Computed values

formula & method & P-wave velocity [km/s] & transverse sound speed c_T [km/s] & Debye characteristic temperature [K] & lab value \\
\hline
orthorhombic Y-123 & rVV10 & 5.57 & 2.99 & 412 & longitudinal speed of sound = 4.2 km/s (ceramic, 300 K), transverse speed of sound = 2.6 km/s (ceramic, 300 K), Debye temperature = 410 K (Y-123, calorimetric, from C/T fit for T^2 = 40-100 K2, low-temperature specific heat) \\
L12 TiRh3 & DFT (r2SCAN) & 6.43 & 3.63 & 495 & Debye temperature = 526 K (calorimetric) \\